Computed values

- Li2Mg2In (space group No. 160), pair: Li Mg: a learned potential ML-potential energy change for the most favourable interchange of two atoms (ML-relaxed cells, not DFT-relaxed) -0.16 eV, lowest alternative site-ordering energy with the crystal as zero, by MLIP on cells optimised with the MLIP and not DFT (smallest cells, or any cell when clearly below zero) -31 meV atom⁻¹
- RuRhSb2 (space group No. 11), pair: Rh Ru: a learned potential ML-potential energy change for the most favourable interchange of two atoms (ML-relaxed cells, not DFT-relaxed) -0.07 eV, lowest alternative site-ordering energy with the crystal as zero, by MLIP on cells optimised with the MLIP and not DFT (smallest cells, or any cell when clearly below zero) -12 meV atom⁻¹
- ordered Ba1.5Sr0.5As (space group No. 164), pair: Ba Sr: a learned potential ML-potential energy change for the most favourable interchange of two atoms (ML-relaxed cells, not DFT-relaxed) 0.00 eV, lowest alternative site-ordering energy with the crystal as zero, by MLIP on cells optimised with the MLIP and not DFT (smallest cells, or any cell when clearly below zero) -3 meV atom⁻¹